formula, symmetry, case, method, result
W2MoN3, "Amm2, No. 38", -, DFT (r2SCAN), density of states within about 0.4 eV of the Fermi level 0.514 states/eV per atom; energy relative to the Imm2 order with 50% unlike pairs -2.843 meV/atom
Sn2Si4C3Ge3, "P3m1, No. 156", [1-100] axis strained uniaxially by +0.8%, rev-vdW-DF2, "density of states within about 0.4 eV of the Fermi level 0.174 states/eV per atom; energy relative to the unstrained cell 0.567 meV/atom; uniaxial stress, positive in tension 1.261 GPa"